Computed values

* Li2MgSnCl6 in No. 146: HSE06 calculated minimum direct band gap 4.50 eV, calculated SOC-corrected band gap 4.41 eV, calculated minimum direct band gap with spin-orbit coupling 4.44 eV
* Rb3LaPu2Te6 in No. 12: HSE06 calculated minimum direct band gap 2.23 eV